When HfRu$_2$Cd intermetallic (P4/mmm, #123) is calculated with PET-OMat-S (machine-learned potential), the polycrystalline shear modulus in the Voigt-Reuss-Hill approximation is 77.53 GPa, the polycrystalline Young's modulus (Hill) is 202.6 GPa, the elastic tensor component C$_{11}$ is 289.8 GPa, the elastic tensor component C$_{12}$ is 86.22 GPa, the elastic tensor component C$_{13}$ is 142.0 GPa and the elastic tensor component C$_{33}$ is 254.0 GPa.
When CsGaCdBr6 (P312) is calculated with MACE-MPA-0 (machine-learned potential), the polycrystalline shear modulus in the Voigt-Reuss-Hill approximation is 3.80 GPa, the polycrystalline Young's modulus (Hill) is 10.14 GPa, the elastic tensor component C$_{11}$ is 25.27 GPa, the elastic tensor component C$_{12}$ is 12.66 GPa, the elastic tensor component C$_{13}$ is 6.16 GPa and the elastic tensor component C$_{33}$ is 8.50 GPa.
We ran PET-MAD-S 1.6 (machine-learned potential) on InGa$_3$PBi$_3$ (Amm2, #38) and found that its polycrystalline shear modulus in the Voigt-Reuss-Hill approximation is 19.20 GPa, its polycrystalline Young's modulus (Hill) is 50.12 GPa, its VRH Poisson's ratio is 0.305, its polycrystalline longitudinal sound velocity is 3.205 km s⁻¹, its S-wave velocity of the polycrystalline material is 1.697 km s⁻¹ and its elastic-constant Debye temperature T$_D$ is 180.6 K.
We ran PET-OMAD-S (machine-learned potential) on silver rhodium sulfide (AgRhS$_2$) (P$\bar{3}$m1, #164) and found that its polycrystalline shear modulus in the Voigt-Reuss-Hill approximation is 12.29 GPa, its polycrystalline Young's modulus (Hill) is 35.48 GPa, its elastic tensor component C$_{11}$ is 156.7 GPa, its elastic tensor component C$_{12}$ is 91.09 GPa, its elastic tensor component C$_{13}$ is 81.40 GPa and its elastic tensor component C$_{33}$ is 133.7 GPa.
We ran PET-OMAD-S (machine-learned potential) on potassium iridium sulfide (KIrS$_2$) (R3m, #160) and found that its polycrystalline shear modulus in the Voigt-Reuss-Hill approximation is 38.58 GPa, its polycrystalline Young's modulus (Hill) is 98.67 GPa, its elastic tensor component C$_{11}$ is 159.6 GPa, its elastic tensor component C$_{12}$ is 60.65 GPa, its elastic tensor component C$_{13}$ is 39.86 GPa and its elastic tensor component C$_{33}$ is 96.72 GPa.
We ran PBEsol on calcium magnesium phosphide (CaMg$_2$P$_2$) (P$\bar{3}$m1, #164) and found that its polycrystalline shear modulus in the Voigt-Reuss-Hill approximation is 43.51 GPa, its polycrystalline Young's modulus (Hill) is 105.2 GPa, its elastic tensor component C$_{11}$ is 121.9 GPa, its elastic tensor component C$_{12}$ is 40.44 GPa and its elastic tensor component C$_{13}$ is 30.44 GPa.
When LaRuBN (P4/nmm, #129) is calculated with MACE-MPA-0 (machine-learned potential), the polycrystalline shear modulus in the Voigt-Reuss-Hill approximation is 40.85 GPa, the polycrystalline Young's modulus (Hill) is 110.0 GPa, the elastic tensor component C$_{11}$ is 172.8 GPa, the elastic tensor component C$_{12}$ is 114.6 GPa, the elastic tensor component C$_{13}$ is 83.08 GPa and the elastic tensor component C$_{33}$ is 171.6 GPa.
We ran PBEsol on Hf$_4$Ga$_2$CN (P$\bar{3}$m1, #164) and found that its polycrystalline shear modulus in the Voigt-Reuss-Hill approximation is 105.5 GPa, its polycrystalline Young's modulus (Hill) is 259.0 GPa, its elastic tensor component C$_{11}$ is 294.2 GPa, its elastic tensor component C$_{12}$ is 73.10 GPa, its elastic tensor component C$_{13}$ is 107.0 GPa and its elastic tensor component C$_{33}$ is 261.3 GPa.
When rubidium gold bromide (Rb$_2$AuBr) (R$\bar{3}$m, #166) is calculated with SevenNet-0+D3(BJ) (machine-learned potential) (remark: doubtful: it relaxed to a cell whose proportions differ from the given one's by over 8%), the polycrystalline shear modulus in the Voigt-Reuss-Hill approximation is 7.36 GPa, the polycrystalline Young's modulus (Hill) is 18.85 GPa, the elastic tensor component C$_{11}$ is 21.13 GPa, the elastic tensor component C$_{12}$ is 8.27 GPa, the elastic tensor component C$_{13}$ is 11.63 GPa and the elastic tensor component C$_{33}$ is 25.43 GPa.
We ran PBEsol on ordered PbS$_{0.6}$Se$_{0.4}$ (R$\bar{3}$m, #166) and found that its polycrystalline shear modulus in the Voigt-Reuss-Hill approximation is 31.75 GPa, its polycrystalline Young's modulus (Hill) is 80.41 GPa, its elastic tensor component C$_{11}$ is 97.73 GPa, its elastic tensor component C$_{12}$ is 29.72 GPa and its elastic tensor component C$_{13}$ is 44.69 GPa.
When chalcopyrite-type LiPN$_2$ is calculated with PET-OMAD-S (machine-learned potential), the polycrystalline shear modulus in the Voigt-Reuss-Hill approximation is 98.83 GPa, the polycrystalline Young's modulus (Hill) is 237.8 GPa, the elastic tensor component C$_{11}$ is 257.6 GPa, the elastic tensor component C$_{12}$ is 16.97 GPa, the elastic tensor component C$_{13}$ is 113.4 GPa and the elastic tensor component C$_{33}$ is 208.1 GPa.
We ran PET-OMat-S+D3(BJ) (machine-learned potential) on Sb3InSe2S2Te2 (Cm) and found that its polycrystalline shear modulus in the Voigt-Reuss-Hill approximation is 16.66 GPa, its polycrystalline Young's modulus (Hill) is 43.24 GPa and its VRH Poisson's ratio is 0.298.
We ran PET-MAD-S 1.6 (machine-learned potential) on indium gallium phosphide (In$_5$GaP$_6$) (P31m, #157) and found that its polycrystalline shear modulus in the Voigt-Reuss-Hill approximation is 33.84 GPa, its polycrystalline Young's modulus (Hill) is 86.89 GPa, its elastic tensor component C$_{11}$ is 115.2 GPa, its elastic tensor component C$_{12}$ is 48.77 GPa, its elastic tensor component C$_{13}$ is 34.49 GPa and its elastic tensor component C$_{33}$ is 137.4 GPa.
We ran PET-OMAD-S (machine-learned potential) on hafnium molybdenum gallium carbide (HfMoGaC) (P$\bar{3}$m1, #164) and found that its polycrystalline shear modulus in the Voigt-Reuss-Hill approximation is 97.19 GPa, its polycrystalline Young's modulus (Hill) is 242.7 GPa, its elastic tensor component C$_{11}$ is 279.1 GPa, its elastic tensor component C$_{12}$ is 97.81 GPa, its elastic tensor component C$_{13}$ is 110.7 GPa and its elastic tensor component C$_{33}$ is 251.4 GPa.
We ran PET-OMat-S (machine-learned potential) on VW2 (P-3m1) and found that its polycrystalline shear modulus in the Voigt-Reuss-Hill approximation is 93.22 GPa, its polycrystalline Young's modulus (Hill) is 249.6 GPa, its elastic tensor component C$_{11}$ is 374.7 GPa, its elastic tensor component C$_{12}$ is 190.8 GPa, its elastic tensor component C$_{13}$ is 203.8 GPa and its elastic tensor component C$_{33}$ is 373.8 GPa.
When GaAl3SbAs3 (R3m) is calculated with SevenNet-l3i5 (machine-learned potential), the polycrystalline shear modulus in the Voigt-Reuss-Hill approximation is 28.41 GPa, the polycrystalline Young's modulus (Hill) is 73.47 GPa, the elastic tensor component C$_{11}$ is 103.1 GPa, the elastic tensor component C$_{12}$ is 42.02 GPa, the elastic tensor component C$_{13}$ is 35.05 GPa and the elastic tensor component C$_{33}$ is 102.7 GPa.
We ran SevenNet-l3i5 (machine-learned potential) on Sr2RhGaN (P4/mmm) and found that its polycrystalline shear modulus in the Voigt-Reuss-Hill approximation is 30.89 GPa, its polycrystalline Young's modulus (Hill) is 80.26 GPa, its elastic tensor component C$_{11}$ is 98.89 GPa, its elastic tensor component C$_{12}$ is 20.05 GPa, its elastic tensor component C$_{13}$ is 43.52 GPa and its elastic tensor component C$_{33}$ is 261.8 GPa.
We ran PBEsol on cadmium platinum oxide (CdPt$_3$O$_6$) (Cmmm, #65) and found that its polycrystalline shear modulus in the Voigt-Reuss-Hill approximation is 74.00 GPa, its polycrystalline Young's modulus (Hill) is 199.5 GPa, its VRH Poisson's ratio is 0.348, its polycrystalline longitudinal sound velocity is 5.306 km s⁻¹ and its S-wave velocity of the polycrystalline material is 2.561 km s⁻¹.
When InAl2NP2 (Imm2) is calculated with PET-OMat-S (machine-learned potential), the polycrystalline shear modulus in the Voigt-Reuss-Hill approximation is 49.28 GPa, the polycrystalline Young's modulus (Hill) is 125.3 GPa, the VRH Poisson's ratio is 0.271, the theoretical Vickers hardness (H$_v$, empirical model) is 7.441 GPa, the polycrystalline longitudinal sound velocity is 6.576 km s⁻¹ and the S-wave velocity of the polycrystalline material is 3.686 km s⁻¹.
We ran PET-OMat-S (machine-learned potential) on LiMgBi intermetallic (R$\bar{3}$m, #166) and found that its polycrystalline shear modulus in the Voigt-Reuss-Hill approximation is 17.73 GPa, its polycrystalline Young's modulus (Hill) is 43.86 GPa, its VRH Poisson's ratio is 0.237, its polycrystalline longitudinal sound velocity is 3.209 km s⁻¹, its S-wave velocity of the polycrystalline material is 1.884 km s⁻¹ and its elastic-constant Debye temperature T$_D$ is 208.2 K.
We ran SevenNet-l3i5 (machine-learned potential) on ScZrAl (P4/nmm) and found that its polycrystalline shear modulus in the Voigt-Reuss-Hill approximation is 18.99 GPa, its polycrystalline Young's modulus (Hill) is 52.55 GPa, its elastic tensor component C$_{11}$ is 112.5 GPa, its elastic tensor component C$_{12}$ is 58.70 GPa, its elastic tensor component C$_{13}$ is 70.80 GPa and its elastic tensor component C$_{33}$ is 72.62 GPa.
When lead cadmium tin sulfide (Pb$_2$CdSnS$_4$) (R$\bar{3}$m, #166) is calculated with PBEsol, the polycrystalline shear modulus in the Voigt-Reuss-Hill approximation is 27.38 GPa, the polycrystalline Young's modulus (Hill) is 72.13 GPa, the elastic tensor component C$_{11}$ is 98.66 GPa, the elastic tensor component C$_{12}$ is 48.31 GPa and the elastic tensor component C$_{13}$ is 51.31 GPa.
We ran rVV10 on ordered BiSI$_{0.25}$Cl$_{0.75}$ (P3m1, #156) and found that its polycrystalline shear modulus in the Voigt-Reuss-Hill approximation is 11.87 GPa, its polycrystalline Young's modulus (Hill) is 30.50 GPa, its elastic tensor component C$_{11}$ is 60.32 GPa, its elastic tensor component C$_{12}$ is 20.58 GPa, its elastic tensor component C$_{13}$ is 13.15 GPa and its elastic tensor component C$_{33}$ is 23.63 GPa.
We ran PET-OMAD-S (machine-learned potential) on AgCu$_5$ intermetallic (R32, #155) and found that its polycrystalline shear modulus in the Voigt-Reuss-Hill approximation is 44.68 GPa, its polycrystalline Young's modulus (Hill) is 121.9 GPa, its elastic tensor component C$_{11}$ is 211.1 GPa, its elastic tensor component C$_{12}$ is 139.2 GPa, its elastic tensor component C$_{13}$ is 98.60 GPa and its elastic tensor component C$_{33}$ is 253.2 GPa.
We ran MACE-MPA-0 (machine-learned potential) on CaNbNO2 (P4mm) and found that its polycrystalline shear modulus in the Voigt-Reuss-Hill approximation is 45.82 GPa, its polycrystalline Young's modulus (Hill) is 119.5 GPa, its elastic tensor component C$_{11}$ is 206.0 GPa, its elastic tensor component C$_{12}$ is 59.18 GPa, its elastic tensor component C$_{13}$ is 83.29 GPa and its elastic tensor component C$_{33}$ is 99.86 GPa.
When calcium lutetium lithium sulfide (CaLuLiS$_3$) (C2/m, #12) is calculated with PET-MAD-S 1.6 (machine-learned potential), the polycrystalline shear modulus in the Voigt-Reuss-Hill approximation is 37.48 GPa, the polycrystalline Young's modulus (Hill) is 93.61 GPa, the VRH Poisson's ratio is 0.249, the polycrystalline longitudinal sound velocity is 5.109 km s⁻¹, the S-wave velocity of the polycrystalline material is 2.955 km s⁻¹ and the elastic-constant Debye temperature T$_D$ is 356.7 K.
When Sc$_2$SbSe (P4/mmm, #123) is calculated with PET-OMAD-S (machine-learned potential), the polycrystalline shear modulus in the Voigt-Reuss-Hill approximation is 43.95 GPa, the polycrystalline Young's modulus (Hill) is 111.1 GPa, the elastic tensor component C$_{11}$ is 129.0 GPa, the elastic tensor component C$_{12}$ is 82.53 GPa, the elastic tensor component C$_{13}$ is 22.00 GPa and the elastic tensor component C$_{33}$ is 195.6 GPa.
We ran LDA on LiSrIrH6 (F-43m) and found that its polycrystalline shear modulus in the Voigt-Reuss-Hill approximation is 18.53 GPa, its polycrystalline Young's modulus (Hill) is 49.38 GPa, its elastic tensor component C$_{11}$ is 87.24 GPa, its elastic tensor component C$_{12}$ is 29.97 GPa and its elastic tensor component C$_{44}$ is 13.75 GPa.
We ran SevenNet-0 (machine-learned potential) on Ca6MgCd3Ga2 (I4mm) and found that its polycrystalline shear modulus in the Voigt-Reuss-Hill approximation is 12.60 GPa, its polycrystalline Young's modulus (Hill) is 33.32 GPa, its elastic tensor component C$_{11}$ is 50.92 GPa, its elastic tensor component C$_{12}$ is 18.33 GPa, its elastic tensor component C$_{13}$ is 25.23 GPa and its elastic tensor component C$_{33}$ is 41.45 GPa.
When Fe2CrCSn (P4/mmm) is calculated with PET-OMat-S (machine-learned potential), the polycrystalline shear modulus in the Voigt-Reuss-Hill approximation is 88.44 GPa, the polycrystalline Young's modulus (Hill) is 216.1 GPa, the elastic tensor component C$_{11}$ is 258.9 GPa, the elastic tensor component C$_{12}$ is 18.06 GPa, the elastic tensor component C$_{13}$ is 74.31 GPa and the elastic tensor component C$_{33}$ is 343.4 GPa.
We ran EAM (force field) on Ti2W5 (R-3m) and found that its polycrystalline shear modulus in the Voigt-Reuss-Hill approximation is 113.0 GPa, its polycrystalline Young's modulus (Hill) is 289.5 GPa, its elastic tensor component C$_{11}$ is 385.7 GPa, its elastic tensor component C$_{12}$ is 147.6 GPa, its elastic tensor component C$_{13}$ is 129.8 GPa and its elastic tensor component C$_{33}$ is 394.2 GPa.
We ran MACE-MPA-0 (machine-learned potential) on Rb2CaCd2Te4 (C2/m) and found that its polycrystalline shear modulus in the Voigt-Reuss-Hill approximation is 9.70 GPa, its polycrystalline Young's modulus (Hill) is 24.31 GPa, its VRH Poisson's ratio is 0.254, its polycrystalline longitudinal sound velocity is 2.531 km s⁻¹, its S-wave velocity of the polycrystalline material is 1.454 km s⁻¹ and its elastic-constant Debye temperature T$_D$ is 142.9 K.